Computed values

α-quartz silica, defect pair of substitutional magnesium on the silicon site and substitutional arsenic on the silicon site, defect charge of -1; r²SCAN; net atomic charge from Bader analysis for one O atom 0.8 Å from the center of the defect -1.15 e; net atomic charge from Bader analysis for one O atom 2.3 Å from the center of the defect -1.58 e; net atomic charge from Bader analysis for one O atom 2.4 Å from the center of the defect -1.36 e; O QTAIM charge (single atom, 2.8 Å from the defect centre, lower-valued of 2 site types there) -1.58 e; net Bader charge of one oxygen atom located 2.8 Å from the center of the defect, for the higher-valued of 2 kinds of site there -1.36 e; O QTAIM charge (single atom, 3.0 Å from the defect centre, lower-valued of 2 site types there) -1.58 e
a-InGaZnO4 functionalized with OH at 6.9 groups/nm², surface O atom (bonded to 2 Zn, and to Si of the adsorbate; 1.1 Å below the adsorbate-free surface's top heavy atom) beside intact adsorbed SiHCl3, θ = 0.86 nm⁻²; r²SCAN on r²SCAN+rVV10 geometries (remark: one small patch, and a learned potential made the glass; the surface is metastable, as it has a lower form; at best metastable, as a reacted form is lower; a bond of the surface opens); Bader charge on O in the ground state -1.46 e; q_Bader(O) with the core hole (hole charge included) -0.88 e
alpha-alumina, defect pair of hydrogen in an interstitial position and substitutional carbon on the oxygen site, defect charge of +1; r²SCAN; net atomic charge from Bader analysis for one O atom 1.8 Å from the center of the defect -1.37 e; mean QTAIM charge q(Al) of 2 atoms 1.9 Å from the centre of the defect 2.48 e; mean QTAIM charge q(O) of 2 atoms 2.3 Å from the centre of the defect -1.67 e; net atomic charge from Bader analysis for one Al atom 2.4 Å from the center of the defect 2.49 e; net atomic charge from Bader analysis for one O atom 2.5 Å from the center of the defect -1.67 e; net atomic charge from Bader analysis for one Al atom 2.7 Å from the center of the defect 2.50 e
clean monoclinic HfO2(001) surface, surface O atom (bonded to 4 Hf; 2.0 Å below the surface's top heavy atom; one of 4 alike); r²SCAN on r²SCAN+rVV10 geometries (remark: the surface is metastable, as it has a lower form); Bader charge on O in the ground state -1.35 e; q_Bader(O) with the core hole (hole charge included) -0.82 e